Calculated properties

Within DFT-PBEsol, rhombohedral LiSiNO (R3m) is found to have an elastic stiffness constant C33 of 181.1 GPa, an elastic stiffness constant C44 of 36.09 GPa, a VRH Poisson's ratio of 0.255, a longitudinal acoustic velocity (polycrystalline average) of 8.824 km s⁻¹, a transverse sound velocity vt of the polycrystalline aggregate of 5.058 km s⁻¹ and a Debye temperature ΘD from the average sound velocity of 789.3 K.
CsScGeBr6 (P312) was studied in DFT-PBEsol, where its elastic stiffness constant C33 equals 14.37 GPa, its elastic stiffness constant C44 equals 5.19 GPa, its VRH Poisson's ratio equals 0.345, its longitudinal acoustic velocity (polycrystalline average) equals 2.363 km s⁻¹, its transverse sound velocity vt of the polycrystalline aggregate equals 1.149 km s⁻¹ and its Debye temperature ΘD from the average sound velocity equals 114.4 K.
Within DFT-PBEsol, tetragonal MgYZr2C (P4/mmm) is found to have an elastic stiffness constant C33 of 206.4 GPa, an elastic stiffness constant C44 of 61.04 GPa, a polarization-averaged intraband plasma energy of 3.538 eV, an intraband plasma frequency ωp (E ∥ ab) of 3.502 eV, a Drude plasma energy ħω_p along the c axis of 3.610 eV and a ρ × λ (directional average) of 15.60 10⁻¹⁶ Ω m².
tetragonal LaCoAl6 (P4/mmm) was studied in DFT-PBEsol, where its elastic stiffness constant C33 equals 162.4 GPa, its elastic stiffness constant C44 equals 55.77 GPa, its VRH Poisson's ratio equals 0.250, its longitudinal acoustic velocity (polycrystalline average) equals 6.345 km s⁻¹, its transverse sound velocity vt of the polycrystalline aggregate equals 3.665 km s⁻¹ and its Debye temperature ΘD from the average sound velocity equals 460.2 K.
tetragonal Hf4IrAu (P4/mmm) was studied in DFT-PBEsol, where its elastic stiffness constant C33 equals 192.4 GPa, its elastic stiffness constant C44 equals 91.13 GPa, its VRH Poisson's ratio equals 0.332, its longitudinal acoustic velocity (polycrystalline average) equals 3.866 km s⁻¹, its transverse sound velocity vt of the polycrystalline aggregate equals 1.938 km s⁻¹ and its Debye temperature ΘD from the average sound velocity equals 242.2 K.
Be2PbS3 (P-3m1) was studied in DFT-PBEsol, where its elastic stiffness constant C33 equals 195.9 GPa, its elastic stiffness constant C44 equals 40.06 GPa, its VRH Poisson's ratio equals 0.307, its longitudinal acoustic velocity (polycrystalline average) equals 5.058 km s⁻¹, its transverse sound velocity vt of the polycrystalline aggregate equals 2.670 km s⁻¹ and its Debye temperature ΘD from the average sound velocity equals 353.6 K.
tetragonal YZnNiGe2 (I-4m2) was studied in DFT-PBEsol, where its elastic stiffness constant C33 equals 198.9 GPa, its elastic stiffness constant C44 equals 59.47 GPa, its VRH Poisson's ratio equals 0.286, its longitudinal acoustic velocity (polycrystalline average) equals 5.107 km s⁻¹, its transverse sound velocity vt of the polycrystalline aggregate equals 2.797 km s⁻¹ and its Debye temperature ΘD from the average sound velocity equals 365.4 K.
Within DFT-PBEsol, tetragonal CaAg2Sn (P4/mmm) is found to have an elastic stiffness constant C33 of 91.50 GPa, an elastic stiffness constant C44 of 29.01 GPa, a polarization-averaged intraband plasma energy of 7.015 eV, an intraband plasma frequency ωp (E ∥ ab) of 5.922 eV, a Drude plasma energy ħω_p along the c axis of 8.803 eV and a ρ × λ (directional average) of 10.21 10⁻¹⁶ Ω m².
tetragonal CdCuOS (P4/nmm) was studied in DFT-HSE06 (remark: doubtful: it relaxed to a cell whose proportions differ from the given one's by over 8%), where its elastic stiffness constant C33 equals 8.08 GPa, its elastic stiffness constant C44 equals 2.28 GPa and its VRH Poisson's ratio equals 0.291.
RaAl2Br6 (R3) was studied in rVV10, where its elastic stiffness constant C33 equals 21.22 GPa, its elastic stiffness constant C44 equals 4.61 GPa and its VRH Poisson's ratio equals 0.366.
tetragonal Pb3Si11 (I-4m2) was studied in DFT-PBEsol, where its elastic stiffness constant C33 equals 101.9 GPa, its elastic stiffness constant C44 equals 44.82 GPa, its VRH Poisson's ratio equals 0.287, its longitudinal acoustic velocity (polycrystalline average) equals 4.995 km s⁻¹, its transverse sound velocity vt of the polycrystalline aggregate equals 2.729 km s⁻¹ and its Debye temperature ΘD from the average sound velocity equals 316.4 K.
Within DFT-PBEsol, rhombohedral Cs2PbS2O8 (R-3m) is found to have an elastic stiffness constant C33 of 34.12 GPa, an elastic stiffness constant C44 of 18.97 GPa, a maximum phonon frequency at Γ (simulation cell) of 1134 cm⁻¹, a VRH Poisson's ratio of 0.336, a longitudinal acoustic velocity (polycrystalline average) of 2.940 km s⁻¹ and a transverse sound velocity vt of the polycrystalline aggregate of 1.460 km s⁻¹.
Within DFT-PBEsol, NaLu2NbO6 (R3) is found to have an elastic stiffness constant C33 of 152.4 GPa, an elastic stiffness constant C44 of 52.61 GPa, a VRH Poisson's ratio of 0.280, a longitudinal acoustic velocity (polycrystalline average) of 5.075 km s⁻¹, a transverse sound velocity vt of the polycrystalline aggregate of 2.803 km s⁻¹ and a Debye temperature ΘD from the average sound velocity of 395.0 K.
Within DFT (LDA), tetragonal CsRbGeCl4 (I4mm) is found to have an elastic stiffness constant C33 of 53.12 GPa, an elastic stiffness constant C44 of 5.47 GPa, a maximum phonon frequency at Γ (simulation cell) of 214.0 cm⁻¹, a VRH Poisson's ratio of 0.319, a longitudinal acoustic velocity (polycrystalline average) of 3.464 km s⁻¹ and a transverse sound velocity vt of the polycrystalline aggregate of 1.786 km s⁻¹.
MgAg2SiS4 (I-42m) was studied in DFT-PBEsol, where its elastic stiffness constant C33 equals 83.93 GPa, its elastic stiffness constant C44 equals 23.44 GPa, its VRH Poisson's ratio equals 0.379, its longitudinal acoustic velocity (polycrystalline average) equals 4.849 km s⁻¹, its transverse sound velocity vt of the polycrystalline aggregate equals 2.142 km s⁻¹ and its Debye temperature ΘD from the average sound velocity equals 260.5 K.
Within DFT-r2SCAN, tetragonal BaCaNi2Si2 (P4mm) is found to have an elastic stiffness constant C33 of 25.76 GPa, an elastic stiffness constant C44 of 17.04 GPa, a VRH Poisson's ratio of 0.197, a longitudinal acoustic velocity (polycrystalline average) of 3.730 km s⁻¹, a transverse sound velocity vt of the polycrystalline aggregate of 2.292 km s⁻¹ and a Debye temperature ΘD from the average sound velocity of 263.4 K.